Simulation summary

Mg2ZnMoN4 (space group I-42m); r²SCAN; formation enthalpy -0.75 eV per atom
Na2MnIn2O6 (space group C2/m); r²SCAN+U; formation enthalpy -1.90 eV per atom
Sc5HfPd6 (space group Immm); r²SCAN; formation enthalpy -0.86 eV per atom
Mg4ZnSn (space group R-3m); r²SCAN; formation enthalpy -0.08 eV per atom
K2UAs2O9 (space group Pmmn); r²SCAN; formation enthalpy -2.17 eV per atom
PaZrI6 (space group P-31m); r²SCAN+rVV10; formation enthalpy -1.12 eV per atom
Cu3ZnAl2 (space group P4/mmm); r²SCAN; formation enthalpy -0.18 eV per atom
GdTc4Ge2 (space group Cmmm); r²SCAN; formation enthalpy -0.43 eV per atom
Ag2Cr3NbS8 (space group P2/m); r²SCAN; formation enthalpy -0.84 eV per atom
CsCdCmTe3 (space group Cmcm); r²SCAN+rVV10; formation enthalpy -1.25 eV per atom
PbIn2Br8 (space group C2/c); r²SCAN+rVV10; formation enthalpy -0.96 eV per atom
BaYBSe4 (space group P21/m); r²SCAN+rVV10; formation enthalpy -1.56 eV per atom
HgSe2·2NH3 (space group P-1); r²SCAN+rVV10; formation enthalpy -0.26 eV per atom
Mg5Au4Al4 (space group I4/m); r²SCAN; formation enthalpy -0.43 eV per atom
RbTlNpF6 (space group P-31c); r²SCAN; formation enthalpy -3.31 eV per atom
TaMoGa (space group I4mm); r²SCAN; formation enthalpy -0.21 eV per atom